Calculated properties

compound & space group & system & method & remark & result \\
\hline
zinc blende AlN with Ga on 8.33% of the cation sites and Lu on 8.33% of the cation sites & - & stress-free, one quasi-random Al40Ga4Lu4N48 cell & HSE06 on r2SCAN+rVV10 geometries & not checked against measurements & valence-band-edge shift from the wurtzite phase, referenced to the anions -0.13 eV; CBM offset from the wurtzite phase with alignment at the anions -0.70 eV \\
baddeleyite (ZrO2) & - & Al_Zr-H_i pair, charge -1, spin 1/2, about C1 symmetry, nucleus: O with 4 Zr at 2.16 to 2.28 Å, 2.18 Å from the atom with the most spin & DD-PBE0 on HSE06 geometries & this charge is never the stable one; the sign means little, as η is near 1 & nuclear quadrupole coupling constant of ¹⁷O 0.44 MHz \\
H at the Σ19 (331) symmetric tilt boundary about the [1-10] axis in fcc Cu & - & solute swapped for a Cu atom 0.8 Å from the plane of the boundary, one per 1.11 nm² of boundary area & r2SCAN meta-GGA & this method missed its lab check; the solute relaxes over 1 Å off that site & solute segregation energy, referenced to an interstitial site in bulk Cu (negative values favour segregation) 0.54 eV \\
In-Zn-O in the amorphous phase (In:Zn at. ratio 1:2) & - & Zn atom (neighbours O at 1.91, 1.98, 2.02 and 2.10 Å; nearest metal In at 2.91 Å; 2.51 Å from the defect) at an O vacancy (charge +2; the missing O was bonded to 1 In and 3 Zn; nearest metals Zn at 2.5 Å, In at 2.8 Å, Zn at 2.9 Å, Zn at 3.0 Å and Zn at 3.1 Å) & r2SCAN meta-GGA & not checked against measurements; a learned potential made the glass; without the cell's charged background, about 0.2 eV higher per unit of positive charge; with the core hole its sign may differ & initial-state chemical shift of the Zn 1s binding energy from its mean in the defect-free film 0.53 eV; initial-state Zn 1s core-level binding energy shift relative to the same atom in the defect-free structure 0.63 eV \\
CaTiO3 (perovskite, 8 f.u. cell, 2 Bi in place of Ca, 2 Sc in place of Ti) & - & stress-free P1 structure, one SQS configuration, axes of the pseudocubic cell with a ≤ b ≤ c & r2SCAN+rVV10 & not checked against measurements; the perovskite cell's tilts and polarity may come from its cation order; the cell is polar, so this may be a frozen ferroelectric's response; includes local shifts around the defects & ionic contribution to the polarization based on formal charges 17.0 μC cm⁻² \\
gaseous Al(CH2Ph)Cl2 & - & name: (benzyl)dichloroaluminium & G0W0@ωB97X-D3(BJ)//ωB97X-D3(BJ) & - & binding energy of occupied level 1, counted from the highest, with levels of like energy grouped 8.8 eV \\
cubic Sc2O3 & Ia-3 & N on O's site, net spin 2 μB at charge +3 and 1 μB at charge +2 & HSE06 hybrid DFT & one charge is never the lowest (negative U); such energies were too low in their lab check & vertical emission energy for radiative capture of an electron by the defect in charge state +3 3.19 eV; vertical excitation energy from the VBM to the defect level, initial charge state +3 2.52 eV \\
Zn2SiO4 with an amorphous structure & - & reaction Zn-O + NH3 → Zn-NH2 + H-O of one molecule with one Zn-O bond, representative Zn–O bond of 1.94 Å, attacked Zn 4-coordinated by O, leaving O bonded to 1 Si and 2 Zn at 106° and 113° to the bond, product state & r2SCAN+rVV10 & a learned potential made the glass; other bonds change too; the attacked bond doesn't fully break & distance between the attacked Zn and the leaving O 2.23 Å; distance between the attacked Zn and the N of the molecule 1.94 Å; distance between the N of the molecule and the transferred H 3.63 Å; O(leaving)–H(transferred) distance 0.98 Å \\
amorphous Al2O3 surface with an OH density of 7.2 nm⁻² & - & reaction O-H* + ZnEt2 → O-ZnEt* + C2H6 (first ligand exchange), 1.11 nm² surface cell & r2SCAN+rVV10 & one patch of a glass that a learned potential made & zero-point vibrational contribution to the activation energy out of the adsorbed precursor state -0.11 eV; change in the transition-state energy on including ZPE, versus separated reactants -0.10 eV; zero-point vibrational energy (ZPVE) correction to the adsorption energy of the reactant before it reacts 0.01 eV; ΔE_ZPE of the overall reaction, from separated reactants to separated products 0.01 eV \\
HCHO* dissociation to CH2* + O* on Cl/Ru(0001) with 5.9 Cl atoms/nm² & - & surface cell area 1.02 nm² & harmonic transition-state theory on RPBE//rev-vdW-DF2 & any barrier to entering the layer is left out & log₁₀ of the reaction probability per gas-surface collision at 300 °C, without blocking by the layer -14.0 \\
dissociation of adsorbed N(CH3)2 into adsorbed CH3NCH2 and H on the C-covered, Si-terminated NbSi2(10-12) surface (5.9 C nm⁻²) & - & surface cell area 1.53 nm² & harmonic transition-state theory on RPBE//rev-vdW-DF2 & the surface itself rearranges; the layer rearranges into a lower form than its reference; the layer has a lower arrangement that the search missed; counts from the reactant's rearranged layer; the top may be too high, as its layer is in a higher form than the reactant's; the search may have missed a lower arrangement of the layer; the layer is metastable; a lower path, on which other bonds change too, may exist; the barrier may be too low, as DFT didn't follow the whole path & log10(k_1/s⁻¹), forward step, T = 200 °C -2.5; log10(k_1/s⁻¹), forward step, T = 300 °C 0.0; log10(k_1/s⁻¹), forward step, T = 400 °C 1.8 \\
intermediate 2 for water attack cleaving the Si–N bond of SiF3–NHSiH3, a cluster model of silicon nitride, in aqueous solution & - & 6 further explicit waters, in pure water, associative path; at this point: adduct & ωB97M-V/SMD//B3LYP-D4 & - & Wiberg bond index of the Si–N bond to the leaving group 0.45; IAO-derived charge of the silicon center 2.00 e; IAO atomic charge on the departing N atom -0.95 e; Wiberg bond index (WBI) for the new Si-O bond 0.74 \\
N1 V2 & P-31m, no. 162 & O bound to the N vacancy, lowest-energy N site, O coordinated to 6 V & PBEsol on rescaled r2SCAN geometries & not checked against measurements; includes the vacancy's move to another kind of site & ZPE-uncorrected E_bind(O_i–vacancy) with attraction taken as positive 2.05 eV; vacancy trap binding energy for the oxygen interstitial (attraction positive, r2SCAN ZPVE included) 2.05 eV \\
surface decomposition of SiBrCl* to SiCl* + Br* on the Si termination of Mo5Si3(110) & - & - & RPBE//rev-vdW-DF2 & not checked against measurements & energy of reaction with all species adsorbed separately -0.36 eV \\
t-HfO2 (001) slab in vacuum (P42/nmc, 6 cation layers) & - & planes indexed in a 3.6 × 3.6 × 5.2 Å lattice, strained by +3% along both in-plane axes, bare surfaces & r2SCAN+rVV10 & not checked against measurements; it may have no barrier to the lower form; only metastable & surface energy (mean of both faces, relative to the equally strained crystal) 1.52 J m-2; total energy minus that of the strain-free bulk P21/c structure 667.4 meV per cation; E_rel with respect to the lowest minimum located for this film 75 meV per cation; absolute electrostatic potential energy difference between the vacuum regions on either side of the slab 0.00 eV \\
beta-Ga2O3 & C2/m, no. 12 & Li_Ga-Va_O pair, mean bond lengths 1.84 Å to the 4 O neighbours of the Ga site and 1.91 Å to the 3 Ga neighbours of the O site, net magnetization 1 μB at charge +1 and 0 μB at charge 0 & DD-r2SCAN & the host also self-traps holes; such barriers missed their lab check, and real ones can be far lower & non-radiative hole-capture barrier by Marcus theory, starting from charge state 0 0.03 eV \\